Computed values

Task: estimate the HSE06 result for Ga3 In1 Se4 Te2 (Cm, monoclinic).
Answer: lattice constant a 13.26 Å, b-axis length 4.062 Å, length of lattice vector c 11.95 Å and ∠(a, c) of the conventional cell 114.5 deg

Q: What does r²SCAN give for Si-site Sn (SnSi) in Cu2 Sc1 Si1 (Cmcm, orthorhombic) (1 in 8)?
A: The lattice constant a is 3.897 Å, the b-axis length is 9.561 Å, the length of lattice vector c is 6.362 Å, the average distance from the dopant site to its 9 nearest neighbors is 2.692 Å and the ΔV_atom/V_atom is 2.282 %.

Task: estimate the r²SCAN result for La substituting for Sr in LiSrBO3 (P21/c) (1 in 4).
Answer: lattice constant a 6.594 Å, b-axis length 6.637 Å, length of lattice vector c 7.669 Å, average distance from the dopant site to its 7 nearest neighbors 2.570 Å and ΔV_atom/V_atom 0.370 %

Task: estimate the r²SCAN+D3(BJ) result for AgAuS (P21/m).
Answer: lattice constant a 4.088 Å, b-axis length 5.952 Å and length of lattice vector c 5.747 Å

Task: estimate the r²SCAN result for LaAg8Zn4 (I4/mmm).
Answer: lattice constant a 9.408 Å and length of lattice vector c 5.211 Å

Task: estimate the PBEsol result for a film, in (110) orientation, of Ca3 Se4 Sn1 (about 12 Å thick ({100} on the underlying cubic axes)).
Answer: lattice constant a 5.892 Å, b-axis length 11.83 Å, average nearest-neighbor distance ⟨d_NN⟩ 2.857 Å and out-of-plane distance between the outermost atoms 8.893 Å

Task: estimate the r²SCAN result for O-site Si (SiO) in magnetite (Fe3O4) (Fd-3m, cubic) (6.25% Si).
Answer: lattice constant a 8.444 Å, average distance from the dopant site to its 4 nearest neighbors 2.253 Å and ΔV_atom/V_atom -0.253 %

Q: What does r²SCAN give for In-site Tl (TlIn) in In1 Nb1 (I4/mmm, tetragonal) (1 in 12)?
A: The lattice constant a is 9.987 Å, the length of lattice vector c is 3.431 Å, the average distance from the dopant site to its 12 nearest neighbors is 3.211 Å and the ΔV_atom/V_atom is 0.399 %.